Computed values

Within r2SCAN+rVV10, polar orthorhombic (Pca21) ZrO$_2$ with Sc on 3.12% of the cation sites and V on 3.12% of the cation sites (zero pressure, one Zr$_{30}$ScVO$_{64}$ SQS) is found to have a mean bond length of V of 1.845 Å.